Q: What does optB88-vdW//r2SCAN+rVV10 give for the reaction Si3H8 → SiH2(SiH3)* + SiH3* on Ge(100)-p(2×2) (bare surface, buckled dimers) (1.28 nm² cell) (remark: r2SCAN+rVV10 missed its lab check on barriers; a lower path may exist)?
A: The surface reaction barrier starting from the adsorbed state is 0.93 eV and the apparent barrier (transition state vs. separated reactants) is 0.25 eV.

Task: estimate the optB88-vdW//r2SCAN+rVV10 result for the reaction O-H* + Y(MeCp)3 → O-Y(MeCp)2* + MeCpH (Y(MeCp)3 = tris(methylcyclopentadienyl)yttrium) at a full inhibitor layer of butanethiol (bound by BuSH + OH* → C4H9S* + H2O; 3.3 per nm²) on amorphous HfO2 with 6.7 OH per 100 Å² of surface (1.19 nm² cell) (remark: not checked against measurements; a spectator ligand has slipped on or left its metal; a surface atom is drawn up, over an unknown barrier; an unconfirmed saddle; crowded by its periodic images; one patch of a glass that a learned potential made).
Answer: surface reaction barrier starting from the adsorbed state 2.06 eV

Q: What does r2SCAN+rVV10 give for the reaction N-H* + RuO4 → N-RuO3(OH)* on Si(100)-(2×1), with one NH2 and one H on each dimer, and every NH2 on the same side of the row (1.18 nm² cell) (remark: this method missed its lab check on barriers; a lower, reacted state exists; an electron probably moves on adsorption)?
A: The surface reaction barrier starting from the adsorbed state is 1.01 eV.

Q: What does ωB97M-V//r2SCAN+rVV10 give for the reaction O-H* + Ru(C6H6)(chd) → O-Ru(chd)(C6H6·H)* (Ru(C6H6)(chd) = (benzene)(1,3-cyclohexadiene)ruthenium) on hydroxylated monoclinic ZrO2(-111), with 4.5 bridging OH per nm² (1.33 nm² cell) (remark: r2SCAN+rVV10 missed its lab check on barriers; a higher saddle may lie on the way; a lower path may exist)?
A: The surface reaction barrier starting from the adsorbed state is 2.77 eV and the apparent barrier (transition state vs. separated reactants) is 1.66 eV.

Q: What does r2SCAN+rVV10 give for the reaction MoO2Cl2 → MoO2Cl* + Cl* at a full inhibitor layer of pyridine (bound by pyridine → C5H4N* + ½ H2; 5.2 per nm²) on clean c-TaN(100), distorted (1.54 nm² cell) (remark: not checked against measurements; the adsorbed precursor is ionized, so this holds only at about one per cell; the ideal slab's distortion is peculiar to this cell; the reference layer relaxed to a lower form)?
A: The surface reaction barrier starting from the adsorbed state is 2.69 eV.

Task: estimate the ωB97M-V//r2SCAN+rVV10 result for the reaction AlHMe2 → AlC2H6* + H* (AlHMe2 = hydridodimethylaluminium) on amorphous SiO2 with 4.1 OH per nm² (1.45 nm² cell) (remark: r2SCAN+rVV10 missed its lab check on barriers; one patch of a glass that a learned potential made; the slab has a lower form).
Answer: surface reaction barrier starting from the adsorbed state 1.09 eV and apparent barrier (transition state vs. separated reactants) -0.17 eV

Q: What does rev-vdW-DF2//r2SCAN+rVV10 give for the reaction C2H5S* → C2H4 + SH* at a full inhibitor layer of diethyl sulfide (bound by Et2S → C2H5S* + C2H5*; 2.5 per nm²) on bare Ru(0001) (1.57 nm² cell) (remark: r2SCAN+rVV10 missed its lab check on layers' densities and losses; the reference surface relaxed to a lower form)?
A: The barrier height is 1.41 eV, the reaction energy excluding product desorption is 1.21 eV, the ΔE_rxn to the separated products is 1.45 eV and the energy cost of desorbing the volatile by-product is 0.24 eV.

Task: estimate the r2SCAN+rVV10 result for the reaction Mo(C6H6)2 → C12H11Mo* + H* (by C-H scission) on OH-covered wurtzite CoO(0001) (5.7 bridging OH/nm²) as a model for the native oxide on Co (1.40 nm² cell) (remark: this method missed its lab check on barriers; a lower path may exist).
Answer: surface reaction barrier starting from the adsorbed state 1.86 eV